First-principles data

According to r²SCAN, OsFe₂YB₂ (P6₄22) has a largest atomic magnetic moment of 2.28 μB, a volume magnetization μ_0M of 0.00 T, a modulus of the electron spin polarization P(E_F) of 0.00 % and an energy advantage of parallel spin alignment over the best alternative arrangement of -6.8 meV per magnetic atom.

According to r2SCAN+U, ZrTi2O5 (C2/c) has a largest atomic magnetic moment of 0.65 μB, a volume magnetization μ_0M of 0.00 T and an energy advantage of parallel spin alignment over the best alternative arrangement of -2 meV per magnetic atom.

According to r2SCAN+rVV10, Bi₂GeS₅ (P1̄) has a ρ_calc of 5.26 g/cm^3, an energy relative to the most stable decomposition products of 70 meV atom⁻¹ and a cohesion energy of 3.43 eV per atom.

At the r²SCAN level, the (113) surface of Mo3Mn (P4/mmm) shows a surface energy σ of 2.89 J/m^2.

At the r²SCAN level, the (001) facet of PdFeSi (Pnma) shows an E_vac − E_F of 4.69 eV.

According to r2SCAN+rVV10, Mo₂WMgSe₆ (P1̄) has an enthalpy of formation of -0.72 eV per atom.

At the r²SCAN level, RuCaSb₂Te₆ (Pm) shows a ρ_calc of 6.16 g/cm^3, an energy relative to the most stable decomposition products of 68 meV atom⁻¹, a cohesion energy of 3.21 eV per atom and a density of states at the Fermi level of 0.04 per eV per atom.

According to PBEsol, LaYFe2Rh2GeSi3 (P4mm) has a ρ_calc of 7.25 g/cm^3 and a density of states at the Fermi level of 0.52 per eV per atom.